With DFT-HSE06, we obtain for a neutral $\mathrm{V_{Pb}}$ center (site 3 of 3) in monoclinic Pb3 S5 Zn2 (space group Cm) (cell size N$_{atoms}$ = 30) a calculated widest DOS gap near the Fermi level E$_{F}$ of 1.848 eV and a calculated HOMO-LUMO gap of 0.000 eV.